ωB97M-V//ωB97X-D3(BJ) run on oxidative addition Ir(acac)(CO)2 (g) + SiH2Cl2 (g) → IrH(SiHCl2)(acac)(CO)2 (g), acac: acetylacetonate finished: Eckart tunneling correction factor for the highest transition state at 100 °C = 1, Eckart tunneling correction factor for the highest transition state at 200 °C = 1, Eckart tunneling correction factor for the highest transition state at 300 °C = 1, Eckart tunneling correction factor for the highest transition state at 400 °C = 1
ωB97M-V//ωB97X-D3(BJ) run on gas-phase NH3 activation by MoI4 through oxidative addition to yield MoH(NH2)I4 finished: singlet-path transmission coefficient κ (Eckart tunneling, highest TS, 100 °C) = 2.7, singlet-path transmission coefficient κ (Eckart tunneling, highest TS, 200 °C) = 1.8, singlet-path transmission coefficient κ (Eckart tunneling, highest TS, 300 °C) = 1.5, singlet-path transmission coefficient κ (Eckart tunneling, highest TS, 400 °C) = 1.3
ωB97M-V//ωB97X-D3(BJ) run on ligand redistribution PtCl2(CO)2(g) + SiH2I2(g) → PtClI(CO)2(g) + SiH2ClI(g) finished: Eckart tunneling correction factor for the highest transition state at 100 °C = 1, Eckart tunneling correction factor for the highest transition state at 200 °C = 1, Eckart tunneling correction factor for the highest transition state at 300 °C = 1, Eckart tunneling correction factor for the highest transition state at 400 °C = 1
ωB97M-V//ωB97X-D3(BJ) run on gas-phase protolysis Si(CH3)3(N(CH3)2) + N2H4 → Si(CH3)3(NHNH2) + HN(CH3)2 finished: Eckart tunneling correction factor for the highest transition state at 100 °C = 2.2, Eckart tunneling correction factor for the highest transition state at 200 °C = 1.6, Eckart tunneling correction factor for the highest transition state at 300 °C = 1.4, Eckart tunneling correction factor for the highest transition state at 400 °C = 1.3
ωB97M-V//ωB97X-D3(BJ) run on the gas-phase reaction MoO2Br2 + Si(OH)(OSiH3)3 → MoO2(OH)Br + SiBr(OSiH3)3, second reactant: a molecular model of a lone silanol; surface modeled: silica finished: Eckart tunneling correction factor for the highest transition state at 100 °C = 1, Eckart tunneling correction factor for the highest transition state at 200 °C = 1, Eckart tunneling correction factor for the highest transition state at 300 °C = 1, Eckart tunneling correction factor for the highest transition state at 400 °C = 1
ωB97M-V//ωB97X-D3(BJ) run on the gas-phase abstraction SiF4 + H → SiF3 + HF finished: Eckart tunneling correction factor for the highest transition state at 100 °C = 1.6, Eckart tunneling correction factor for the highest transition state at 200 °C = 1.3, Eckart tunneling correction factor for the highest transition state at 300 °C = 1.2, Eckart tunneling correction factor for the highest transition state at 400 °C = 1.1
ωB97M-V//ωB97X-D3(BJ) run on homogeneous gas-phase protolytic reaction between PtCl2(CO)2 and HCOOH producing Pt(HCOO)Cl(CO)2 and HCl finished: Eckart tunneling correction factor for the highest transition state at 100 °C = 1, Eckart tunneling correction factor for the highest transition state at 200 °C = 1, Eckart tunneling correction factor for the highest transition state at 300 °C = 1, Eckart tunneling correction factor for the highest transition state at 400 °C = 1
ωB97M-V//ωB97X-D3(BJ) run on gas-phase reaction Ru(dmbd)(CO)2 + cyclo[NHSiH2NHSiH2] → RuH(cyclo[NSiH2NHSiH2])(dmbd)(CO)2, second reactant: a molecular model of a silazane ring of two Si; surface modeled: silicon nitride; dmbd: 2,3-dimethylbutadiene finished: Eckart tunneling correction factor for the highest transition state at 100 °C = 2.3, Eckart tunneling correction factor for the highest transition state at 200 °C = 1.7, Eckart tunneling correction factor for the highest transition state at 300 °C = 1.4, Eckart tunneling correction factor for the highest transition state at 400 °C = 1.3
ωB97M-V//ωB97X-D3(BJ) run on gas-phase silylation WH2Cp2 + Si2H6 → WH(SiH3)Cp2 + SiH4 finished: Eckart tunneling correction factor for the highest transition state at 100 °C = 1, Eckart tunneling correction factor for the highest transition state at 200 °C = 1, Eckart tunneling correction factor for the highest transition state at 300 °C = 1, Eckart tunneling correction factor for the highest transition state at 400 °C = 1
ωB97M-V//ωB97X-D3(BJ) (ωB97X-V for some structures) run on ligand redistribution MoOF4(g) + Si2H6(g) → MoH(O)F3(g) + SiH3SiH2F(g) finished: Eckart tunneling correction factor for the highest transition state at 100 °C = 1, Eckart tunneling correction factor for the highest transition state at 200 °C = 1, Eckart tunneling correction factor for the highest transition state at 300 °C = 1, Eckart tunneling correction factor for the highest transition state at 400 °C = 1
ωB97M-V//ωB97X-D3(BJ) run on the gas-phase addition MoOCl4 + HCl → Mo(OH)Cl5 finished: Eckart tunneling correction factor for the highest transition state at 100 °C = 2.6, Eckart tunneling correction factor for the highest transition state at 200 °C = 1.8, Eckart tunneling correction factor for the highest transition state at 300 °C = 1.5, Eckart tunneling correction factor for the highest transition state at 400 °C = 1.3
ωB97M-V//ωB97X-D3(BJ) run on gas-phase metathesis of MoF6 with SiH3N(CH3)2 to form Mo(N(CH3)2)F5 and SiH3F finished: Eckart tunneling correction factor for the highest transition state at 100 °C = 1, Eckart tunneling correction factor for the highest transition state at 200 °C = 1, Eckart tunneling correction factor for the highest transition state at 300 °C = 1, Eckart tunneling correction factor for the highest transition state at 400 °C = 1